Simulation summary

According to r2SCAN, CaPt3Cu2 (P6/mmm) has a bulk modulus of 157 GPa.
According to r²SCAN+rVV10 shifted to the HSE06 gap, monoclinic RbAgPu2Br8 (P2/m, No. 10) has an onset of direct absorption at 1 per μm of 3.38 eV, a calculated onset above band gap of 0.35 eV, an onset of direct absorption at 10 per μm of 5.38 eV, a direct absorption at 589 nm of 0.00 per μm and an efficiency of an ideal solar cell 0.5 μm thick by direct absorption of 1.6 %.